Computed values

a-SiO2 slab with 4.1 surface OH per nm², (cyclopentadienyl)tris(dimethylamido)hafnium adsorbed on a full inhibitor layer of butanoic acid (bound by nPrCOOH + OH* → C4H7O2* + H2O; 3.4 per nm²), less one molecule per cell,, 1.45 nm² slab cell, gas phase at 10 Pa by transition-state theory on r²SCAN+rVV10 (remark: not checked against measurements; one patch of a glass that a learned potential made; the slab has a lower form; with estimated vibrations) → log10 of the equilibrium fractional coverage by the intact molecule, ignoring reactions (250 °C) -4.5
a-Al2O3 slab with 7.2 surface OH per nm², MoO2Cl2 adsorbed on a full inhibitor layer of isopropanol (bound by iPrOH + OH* → C3H7O* + H2O; 3.6 per nm²), less one molecule per cell,, 1.11 nm² slab cell, gas phase at 10 Pa by transition-state theory on rev-vdW-DF2//r²SCAN+rVV10 (remark: not checked against measurements; one patch of a glass that a learned potential made; the slab has a lower form; with estimated vibrations) → log10 of the equilibrium fractional coverage by the intact molecule, ignoring reactions (400 °C) -6.2
clean Ru(0001), tetrakis(dimethylamido)molybdenum adsorbed, 1.01 nm² slab cell, gas phase at 10 Pa by transition-state theory on r²SCAN+rVV10 (remark: crowded by its periodic images) → log10 of the equilibrium fractional coverage by the intact molecule, ignoring reactions (250 °C) 0.0
a-Si3N4 with 4.3 NH2/nm² and 4.3 NH/nm², RuO4 adsorbed on a full inhibitor layer of butanoic acid (bound by nPrCOOH + NH2* → C4H7O2* + NH3; 4.3 per nm²), less one molecule per cell,, 1.16 nm² slab cell, gas phase at 10 Pa by transition-state theory on rev-vdW-DF2//r²SCAN+rVV10 (remark: not checked against measurements; one patch of a glass that a learned potential made; the slab has a lower form; with estimated vibrations) → log10 of the equilibrium fractional coverage by the intact molecule, ignoring reactions (250 °C) -8.5
clean Mo(110), acetone adsorbed, 1.12 nm² slab cell, gas phase at 10 Pa by transition-state theory on rev-vdW-DF2//r²SCAN+rVV10 (remark: this method missed its lab check on desorption; the adsorbed molecule has a nearly broken bond) → log10 of the equilibrium fractional coverage by the intact molecule, ignoring reactions (250 °C) 0.0
bare W(110), tetrakis(dimethylamido)hafnium adsorbed on a full inhibitor layer of butylamine (bound by BuNH2 → C4H10N* + ½ H2; 6.1 per nm²), 1.48 nm² cell, gas at 10 Pa by transition-state theory on optB88-vdW//r²SCAN+rVV10 (remark: not checked against measurements; with estimated vibrations) → log10 of the equilibrium fractional coverage by the intact molecule, ignoring reactions (250 °C) -8.6
a-HfO2 slab with 6.7 surface OH per nm², bis(cyclopentadienyl)dimethylhafnium adsorbed on a full inhibitor layer of aniline (bound by aniline + OH* → C6H6N* + H2O; 4.2 per nm²), 1.19 nm² slab cell, gas phase at 10 Pa by transition-state theory on optB88-vdW//r²SCAN+rVV10 (remark: not checked against measurements; one patch of a glass that a learned potential made; with estimated vibrations) → log10 of the equilibrium fractional coverage by the intact molecule, ignoring reactions (250 °C) -6.6
bare Cu(111), RuO4 adsorbed on a full inhibitor layer of butylphosphonic acid (bound by BuPO3H2 → PC4H10O3* + ½ H2; 5.4 per nm²), 1.48 nm² cell, gas at 10 Pa by transition-state theory on optB88-vdW//r²SCAN+rVV10 (remark: not checked against measurements; the adsorbed precursor is ionized, so this holds only at about one per cell; with estimated vibrations) → log10 of the equilibrium fractional coverage by the intact molecule, ignoring reactions (250 °C) -6.9